H-passivated Si(111) (one H per top-layer Si) after substitution of F for H at 5.2 nm⁻², recoil ejection of SiF from the surface, T = 0 K, supercell area 1.15 nm², one trajectory following a 7.459 eV outward normal recoil of the whole SiF species, with its Si atom 1.62 Å deeper than the topmost atom and 3 Si–Si bonds to the surface | r2SCAN molecular dynamics | magnetic moment within the SiF's atomic spheres (at 146.8 fs) 0.25 μB
[Au(H2O)4]^3+ + NH3 <=> [Au(NH3)(H2O)3]^3+ + H2O (aqueous) | LC-ωPBE-D3(BJ)/SMD//B3LYP-D4 with no outer waters (remark: the same calculation in ωB97M-V/SMD missed its lab check; the method's mean absolute error on like measurements is 8.8 log units) | log10 of the binding constant at 25 °C 23.5
gas-phase electron-impact dissociative ionization FeOCl2 + e⁻ → O⁺ + FeCl2 + 2e⁻ | r2SCAN-D4//ωB97X-D3(BJ) (remark: not checked against measurements; the double hybrid and the other functionals disagree) | thermochemical threshold energy at 0 K 16.94 eV
H-loss channel forming MoCl4⁻ in DEA to gaseous MoHCl4 | r2SCAN-D4//ωB97X-D3(BJ) (remark: not checked against measurements) | thermochemical threshold energy at 0 K -1.14 eV
moly disilicide [I4/mmm], vacancy-assisted Na migration, substituting for Si, as a complex with a vacant Si site | DFT-r2SCAN (remark: not checked against measurements; may not be converged with the cell's size) | solute-vacancy binding energy (positive if they attract) -0.01 eV
the reaction Rh(cod)(Cp)* → Rh(cyclo[CCHCHCHCH])(cod)* + H* on Rh(111) precovered with 1.3 (Cp) per nm², 1.57 nm² cell, cod: 1,5-cyclooctadiene | harmonic transition-state theory on rev-vdW-DF2 (remark: this method missed its lab check on clean surfaces' barriers; any barrier to entering the layer is left out; may be too fast, as any rise to the separated fragments isn't counted) | log10 of the reaction probability per collision from the gas (300 °C, if the layer doesn't block it) 0.0
thermal ALD of RhSi on silicon-terminated RhSi(011) (MnP structure type, b < a < c) with RhCl3 as the precursor followed by SiH3N(CH3)2 as the co-reactant, doses: 10 Pa for 2 s then 100 Pa for 10 s, with 5 s purges | a mean-field microkinetic model on r2SCAN+rVV10//rev-vdW-DF2 (worse than guessing on published processes) (remark: this model missed its lab check; growth from the precursor alone may be false; some by-products' volatility is assumed; saturation is unsure, as dense layers rebuild the surface; self-limited growth; the amount may depend on the film's assumed reach) | net Rh growth per cycle (100 °C) 6.0 atoms/nm² | net Si growth per cycle (100 °C) 8.1 atoms/nm²
adsorbed Al cluster of size n = 5 on an isolated MoS2 monolayer with a 1/16 fraction of S vacancies in its top S plane, lowest-energy isomer identified, without surface reaction | r2SCAN+rVV10 (remark: this method missed its lab check) | energy per atom relative to the bulk metal 0.88 eV | binding energy per atom against free atoms (positive if bound) 2.86 eV